DFT results

Task: estimate the r2SCAN+rVV10 result for GaAlAsP [I212121].
Answer: calculated energy gap 1.75 eV

Task: estimate the r2SCAN+rVV10 result for the (0001) surface plane of trigonal iridium ditelluride.
Answer: γ_surf 0.41 J/m2

Q: What does DFT-r2SCAN give for Zr3O2 [R-3c]?
A: The specific surface energy of the easiest face in its most favourable termination is 1.66 J/m2.

Q: What does DFT-r2SCAN give for the (001) surface plane of LaNi2Si2 [I4/mmm] (NSP calculation)?
A: The γ_surf is 1.47 J/m2.